r²SCAN+rVV10 run on a single Hf adatom on Pt(100) finished: minimum adatom–Pt distance in the ground-state adsorption geometry = 2.52 angstrom, height above the topmost atom of the clean surface at the most stable adsorption site = 1.65 angstrom, Bader charge at the preferred adsorption site = 1.71 e, absolute Hirshfeld spin moment of the adatom at its most stable site = 0.00 μ_B